DFT results

Crystal, Space group, Case, Theory, Hole eff. mass (directional harmonic avg.) [mₑ]
B₃Ga₂N₃P₂, No. 8, -, GLLB-SC, 0.392
CaO₄Zn₃, No. 121, uniaxially strained by +1% along [100], DFT (r2SCAN), 1.149